Simulation summary

[r²SCAN] SnRhCoTi [#216]: nearest-neighbour bond length d(Co–Sn) = 2.69 angstrom, nearest-neighbour bond length d(Ti–Co) = 2.69 angstrom, nearest-neighbour bond length d(Ti–Rh) = 2.69 angstrom
[r2SCAN+rVV10] K₃HPo [#221]: nearest-neighbour bond length d(K–H) = 2.69 angstrom, nearest-neighbour bond length d(K–Po) = 3.80 angstrom
[r²SCAN] KHg2ZnF8 [P-1]: nearest-neighbour bond length d(Zn–F) = 1.97 angstrom, nearest-neighbour bond length d(Hg–F) = 2.11 angstrom, nearest-neighbour bond length d(K–F) = 2.54 angstrom
[r²SCAN] Pt₃Th₇ [#186]: nearest-neighbour bond length d(Th–Pt) = 2.95 angstrom
[r2SCAN+rVV10] Bi₅Pd₂ [#15]: nearest-neighbour bond length d(Pd–Bi) = 2.81 angstrom
[r²SCAN] CsPtCuH6 [P312]: nearest-neighbour bond length d(Pt–H) = 1.66 angstrom, nearest-neighbour bond length d(Cu–H) = 1.84 angstrom, nearest-neighbour bond length d(Cs–H) = 2.86 angstrom
[r²SCAN] KRh2SbP [I4mm]: nearest-neighbour bond length d(Rh–P) = 2.29 angstrom, nearest-neighbour bond length d(Rh–Sb) = 2.62 angstrom, nearest-neighbour bond length d(K–P) = 3.44 angstrom
[r2SCAN+rVV10] C₁₂H₈Br₂CoN₄ [#2]: nearest-neighbour bond length d(C–H) = 1.08 angstrom, nearest-neighbour bond length d(C–N) = 1.16 angstrom, shortest C–C bond length = 1.38 angstrom, nearest-neighbour bond length d(Co–N) = 2.11 angstrom, nearest-neighbour bond length d(Co–Br) = 2.58 angstrom